DFT results

r²SCAN+rVV10 predicts that ZrO₂, polar orthorhombic Pca21 structure, O sublattice 1.56% vacant with no charge compensation ((111) film, -2% biaxial strain, Zr₃₂O₆₃ supercell, uniform switching with O crossing the cation planes via Pbcm) has a mean distance moved by the anions relative to the cations of 0.650 Å and an effective charge of an anion over its travel of -2.02 e.
r²SCAN+rVV10 gives polar Pca2₁ ZrO₂ containing Mg on 6.25% of cation sites together with compensating O-site vacancies on 3.12% of O sites (Zr₃₀Mg₂O₆₂ SQS (one configuration), (001) film strained biaxially by +2%, collective polarization reversal, o-t-o path) (remark: the tetragonal structure is distorted) a mean distance moved by the anions relative to the cations of 0.448 Å and an effective charge of an anion over its travel of -1.90 e.
r²SCAN+rVV10 gives polar Pca2₁ ZrO₂ containing Pr on 6.25% of cation sites together with compensating O-site vacancies on 1.56% of O sites (zero pressure, single Zr₃₀Pr₂O₆₃ SQS realization, uniform (no nucleation or domain walls) switching via Pbcm with through-plane O displacement past the cations) a mean distance moved by the anions relative to the cations of 0.708 Å and an effective charge of an anion over its travel of -2.02 e.
r²SCAN+rVV10 predicts that AlN (wurtzite), Zn content 8.33% and Hf content 8.33% of cation sites ((0001) thin film, in-plane biaxial strain +3%, one Al₄₀Zn₄Hf₄N₄₈ quasirandom supercell, homogeneous ferroelectric switching along the path through the planar h-BN-like configuration) has a mean distance moved by the anions relative to the cations of 1.009 Å and an effective charge of an anion over its travel of -3.05 e.
r²SCAN+rVV10 gives polar Pca2₁ Hf₀.₅Zr₀.₅O₂ containing Ba on 3.12% of cation sites together with compensating O-site vacancies on 1.56% of O sites ((111) film, +1% biaxial strain, Zr₁₆Hf₁₅BaO₆₃ SQS cell, homogeneous polarization switching with polar and spacer layers interchanged) a mean distance moved by the anions relative to the cations of 0.525 Å and an effective charge of an anion over its travel of -1.95 e.
r²SCAN+rVV10 predicts that AlN (wurtzite), In content 12.5% and Gd content 12.5% of cation sites (zero stress, single Al₃₆In₆Gd₆N₄₈ SQS, homogeneous polarization switching via the nonpolar h-BN-like phase) has a mean distance moved by the anions relative to the cations of 1.200 Å and an effective charge of an anion over its travel of -2.98 e.
r²SCAN+rVV10 predicts that ZrO₂ (polar orthorhombic, No. 29) doped with Y on 3.12% of cation sites and H on 1.56% of anion sites (zero external stress, single Zr₃₁YO₆₃H SQS cell, concerted ferroelectric switching via tetragonal geometry) has a mean distance moved by the anions relative to the cations of 0.564 Å and an effective charge of an anion over its travel of -1.94 e.
r²SCAN+rVV10 gives Ba/Ta co-substituted Pca2₁ ZrO₂ (Ba on 6.25% of cation sites, Ta on 12.5% of cation sites) (zero external stress, single Zr₂₆Ta₄Ba₂O₆₄ SQS cell, concerted ferroelectric switching via tetragonal geometry) a mean distance moved by the anions relative to the cations of 0.593 Å and an effective charge of an anion over its travel of -1.93 e.